First-principles data

Formula; Space group; System; Theory; Remark; Result
one Cl atom on free-standing monolayer h-BN with a six-atom hole (one ring); -; where it lands; r2SCAN+rVV10; -; theoretical E_gap(Γ) for a sheet supercell of 66 atoms 1.27 eV
heavily doped InGaZnO4 (R3m) in which 1.4×10²¹ yttrium atoms per cm³ replace 11.1% of the zinc atoms; -; gallium and zinc occupying different crystal layers, neutral dopant superlattice, r2SCAN cell parameters of the undoped host, SOC excluded; TASK on r2SCAN geometries; not checked against measurements; "rigid-band Fermi level above the CBM of the pristine host at the same electron density 1.249 eV; rigid-band DOS at E_F of the host at the same n-type carrier concentration 2.1e+21 per eV per cm³"
Ti2AlC; P63/mmc; interstitial Ar diffusion, on the way Ar takes a site of Al and pushes that atom out, in the fastest direction, within the (001) plane, under 1 bar of Ar, as if the solution stayed dilute and no compound formed; r2SCAN + harmonic transition-state theory; "not checked against measurements; one hop wasn't confirmed by a DFT saddle, so a barrier may be higher; a lower path may have been missed"; "log₁₀[Φ/(atoms m⁻¹ s⁻¹)] at 100 °C -71.7; log₁₀[Φ/(atoms m⁻¹ s⁻¹)] at 400 °C -32.9; log₁₀[Φ/(atoms m⁻¹ s⁻¹)] at 800 °C -14.8"
Si dangling bond (backed by two Si and one O) with added F near the interface of Al-doped HfO2/SiO2 on Si(001); -; 0.6 Å below the upper SiO2/Si(001) interface (interface 1), in the Si; hybrid DFT (HSE06); "one site in one model; shallow levels aren't counted; a lower structure may be missing"; single stable charge state over the full range of E_F in the Si gap 0.00 e
amorphous phase of In-Ga-Zn-O with 10:1:1 cation stoichiometry; -; "In atom (bonded to 6 O; 3.78 Å from the defect) at an O vacancy (charge 0; the missing O was bonded to 3 In; nearest metals In at 2.1 Å, In at 2.2 Å, In at 2.8 Å, In at 3.6 Å and In at 3.6 Å)"; DFT (r2SCAN); "such values missed their lab check, which had only other elements; a learned potential made the glass; it may ionize in a larger cell; includes a lasting rearrangement of the glass"; "C_Q (e²qQ/h) of ¹¹⁵In 153 MHz; η_Q 0.81"
2H-MoTe2 (P63/mmc) with Re on 12.5% of the Mo sites (1.6×10²¹ cm⁻³); -; bulk layered crystal, periodic array of neutral dopants, at the undoped r2SCAN+rVV10 lattice, site symmetry mm2, no spin-orbit coupling; HSE06 on r2SCAN+rVV10 geometries; not checked against measurements; theoretical host bandgap before doping 1.181 eV
(101) surface of α-cristobalite SiO2 with a single-silanol density of 4.9 nm⁻²; -; "C atom (in C3MnO3; bonded to O and Mn; one of 3 alike) of the adsorbed product of the step O-H* + Mn(MeCp)(CO)3 → O-Mn(CO)3* + MeCpH, surface coverage 0.61 nm⁻²"; r2SCAN+rVV10; the product may have lower forms; "d(C–O) 1.15 Å; d(C–Mn) 1.76 Å; height z (z = 0 at the top heavy atom of the adsorbate-free surface) 1.1 Å"
amorphous phase of In-Ga-Zn-O with 3:2:1 cation stoichiometry; -; "In atom (bonded to 6 O; 3.80 Å from the defect) at interstitial H (charge +1; as a hydroxyl; nearest metals Zn at 2.3 Å, Ga at 2.4 Å, In at 2.6 Å, Ga at 3.0 Å and In at 3.0 Å)"; DFT (r2SCAN); "not checked against measurements; a learned potential made the glass; without the cell's charged background, about 0.2 eV higher per unit of positive charge; with the core hole its sign may differ"; "initial-state ΔBE(In 1s) vs. the In mean in the defect-free film -0.15 eV; initial-state In 1s core-level binding energy shift relative to the same atom in the defect-free structure 0.15 eV"